Simulation summary

crystal; space group; system; theory; remark; result
diamond cubic Si; -; Mn at a substitutional site, charge state +1, 2 unpaired electrons; hybrid DFT (HSE06); from a small supercell, whose images affect the defect strongly; "on-site force constant of Mn (softest direction) 7.3 eV/Å²; on-site force constant of Mn (intermediate direction) 7.5 eV/Å²; on-site force constant of Mn (stiffest direction) 7.5 eV/Å²"
monoclinic HfO2; P21/c; Mn on Hf's site, charge -2, 5 unpaired electrons; DFT (PBEsol); -; "on-site force constant of Mn (softest direction) 6.3 eV/Å²; on-site force constant of Mn (intermediate direction) 8.3 eV/Å²; on-site force constant of Mn (stiffest direction) 9.3 eV/Å²"
β-Ga₂O₃; C2/m, No. 12; substitutional Mn impurity at the Ga site, octahedrally coordinated Ga site, +1 charge state, spin with 3 unpaired electrons; DFT (PBEsol); -; "on-site force constant of Mn (softest direction) 23.1 eV/Å²; on-site force constant of Mn (intermediate direction) 26.5 eV/Å²; on-site force constant of Mn (stiffest direction) 28.5 eV/Å²"
cubic InAs; F4̄3m, No. 216; substitutional Mn impurity at the In site, charge state -1, 5 unpaired electrons; DFT (PBEsol); the host's gap nearly or wholly closes in this functional; on-site force constant of Mn (in any direction) 6.8 eV/Å²